First-principles data

one-shot HSE06 on r²SCAN+rVV10 orbitals and geometries gives an unsupported 6-cation-layer (010) slab cleaved from ferroelectric o-Hf0.5Zr0.5O2 (Pca21) (P ∥ c, alt. Hf/Zr planes, O swapped for 2 Cl on both sides, 1× per side per 27 Å²) (remark: not checked against measurements; the k-mesh can miss a band edge) an electron affinity (from the bulk band edge, mean of both faces) of 3.84 eV. HSE06 hybrid DFT gives the point defect Ti(i) in 4H-SiC (space group P63mc) (4H polytype, charge +3, spin 1/2, about Cs symmetry, nucleus: Si with 4 C at 1.77 to 2.13 Å and 1 Ti at 2.23 Å, 2.23 Å from the atom with the most spin) (remark: the isotropic part lacks core polarization) a principal ²⁹Si hyperfine value (smallest in size) of -1.95 MHz, a principal ²⁹Si hyperfine value (middle in size) of 10.6 MHz and a principal ²⁹Si hyperfine value (largest in size) of 10.6 MHz. ωB97M-V//ωB97X-D3(BJ) gives the gas-phase reaction Si(CH3)2(N(CH3)2)2 + SiF(OSiH3)3 → SiF(CH3)2(N(CH3)2) + Si(OSiH3)3(N(CH3)2) (second reactant: a molecular model of a fluoride; surface modeled: silica) (remark: not checked against measurements) an activation enthalpy at 298 K (from separated reactants, singlet path) of 57.9 kJ/mol. r2SCAN meta-GGA predicts that Ga substituting for Si at the 90° Shockley partial in Si (space group Fd-3m) (Burgers vector 1/6⟨112⟩, line along ⟨110⟩, glide plane (111), core structure: glide set, with the double-period reconstruction, one defect per 15.4 Å of line) (remark: this method missed its lab check) has a binding energy to the dislocation (positive if they attract, Fermi level 0.07 eV above the valence band) of 0.37 eV and a binding energy to the dislocation (positive if they attract, Fermi level 0.59 eV above the valence band) of 0.37 eV. r²SCAN with a full core hole predicts that an O atom (neighbours Zn at 1.90 Å (which has 3 O), Zn at 1.98 Å (4 O), Zn at 2.00 Å (4 O), In at 2.24 Å (6 O); 2.55 Å from the defect) at an O vacancy (charge +2; the missing O was bonded to 2 In and 2 Zn; nearest metals Zn at 2.1 Å, In at 2.1 Å, In at 2.5 Å, Zn at 2.7 Å and Zn at 3.3 Å) in a-In–Ga–Zn–O with cation ratio In:Ga:Zn = 1:1:2 (1 eV smearing, energy calibration from the experimental ZnO peak position) (remark: such values missed their lab check; a learned potential made the glass) has an onset of the O K-edge absorption (where the cross-section reaches 0.25 Mb) of 531.71 eV, a centroid of the O K-edge absorption (over 528 to 548 eV) of 538.72 eV, a peak energy of the O K-edge absorption (1st of 3 peaks) of 535.1 eV, a peak energy of the O K-edge absorption (2nd of 3 peaks) of 538.1 eV and a peak energy of the O K-edge absorption (3rd of 3 peaks) of 545.5 eV. ωB97M-V//ωB97X-D3(BJ) (ωB97X-V for some structures) predicts that the gas-phase silylation MoO2(acac)2 + SiH4 → MoO2(SiH3)(acac) + Hacac (Hacac: acetylacetone (enol), acac: acetylacetonate) (remark: not checked against measurements) has an activation enthalpy at 298 K (from separated reactants, singlet path) of 202.7 kJ/mol. harmonic transition-state theory on r²SCAN+rVV10//rev-vdW-DF2 predicts that CH3N(C)CH2CNCH3(ads) → CH3N(C)CH2CNCH2(ads) + H(ads) on the Ni(111) surface (remark: the same calculation in rev-vdW-DF2 missed its lab check on barriers) has a log10 of the forward rate constant in s⁻¹ (200 °C) of 1.6, a log10 of the forward rate constant in s⁻¹ (300 °C) of 3.5, a log10 of the forward rate constant in s⁻¹ (400 °C) of 4.9 and a log10 of the backward rate constant in s⁻¹ (300 °C, per site at unit coverages) of 7.2. GGA-PBEsol predicts that a single Ca adatom on the Ca-terminated (111) surface of C15-Al2Ca (most stable of the surface-atom displacements tried in the original surface cell) (remark: the same calculation in r2SCAN missed its lab check on pure metals' adatoms; this form of the face wouldn't be stable in equilibrium) has a migration barrier of 0.22 eV and an activation energy of diffusion, formation plus migration (stoichiometric crystal at 300 °C) of 1.38 eV. transition-state theory on rev-vdW-DF2//r²SCAN+rVV10 gives the reaction AsH3(g) → AsH2* + H* (dissociative adsorption; AsH2 goes to the Si atom and H to the Ge atom) at two bonded surface atoms (bare Si and bare Ge) on otherwise hydrogen-terminated Si(110) surface (A = 1.25 nm² per surface cell) (remark: r2SCAN+rVV10 missed its lab check on barriers) a log10 of the rate of crossing the barrier in s⁻¹ (from the gas at 1 Torr, per free site, 400 °C) of 2.8, a log10 of the rate of crossing the barrier in s⁻¹ (from the gas at 1 Torr, per free site, 600 °C) of 2.7, a log10 of the rate of crossing the barrier in s⁻¹ (from the gas at 1 Torr, per free site, 800 °C) of 2.7, a log10 of the rate of crossing the barrier in s⁻¹ (from the gas at 1 Torr, per free site, 1000 °C) of 2.8, a log10 of the rate constant of crossing the barrier in s⁻¹ (from the adsorbed state, 400 °C) of 9.1 and a log10 of the rate constant of crossing the barrier in s⁻¹ (from the adsorbed state, 600 °C) of 9.9. r²SCAN+rVV10 gives Gd,Ti-codoped t-Hf0.5Zr0.5O2 (P42/nmc) with 12.5% Gd and 6.25% Ti on the cation sublattice and 3.12% of O sites vacant for charge compensation (fully relaxed, single Hf13Zr13Gd4Ti2O62 SQS) (remark: this method missed its lab check; the tetragonal cell is distorted, and is tetragonal only on average) a mean static permittivity (at fixed strain) of 33.2, a lowest principal static permittivity (at fixed strain) of 21.7, a middle principal static permittivity (at fixed strain) of 38.1 and a highest principal static permittivity (at fixed strain) of 39.8. r2SCAN meta-GGA predicts that the point defect Mn(Al) in wurtzite AlN has a distance from the Mn atom to its nearest neighbour, N (charge -1) of 2.06 Å and a displacement of the Mn atom from the lattice site (charge -1) of 0.02 Å. r²SCAN-D4//ωB97X-D3(BJ) gives the reaction CClBrI(g) + e⁻ → CBrI⁺(g) + Cl(g) + 2e⁻ (remark: not checked against measurements) a thermochemical threshold energy at 0 K of 11.41 eV.